Calculated properties

[PBEsol] PbTaNbO6 (space group P-1), 67% unlike-species pairs, P-1 ordering (remark: doubtful: it relaxed to a cell whose proportions differ from the given one's by over 8%): formation energy = -2.5 eV per atom
[PET-OMat-S (machine-learned potential)] Sn3Zn4SeTe6 (space group C2/m): formation energy = -0.2 eV per atom
[AM05] Sn7Ge5C2 (space group Cm) (remark: doubtful: it includes the strain energy of another functional's geometry): formation energy = 0.4 eV per atom
[vdW-DF2] Ta2MoS2Se4 (space group P3m1): formation energy = -0.7 eV per atom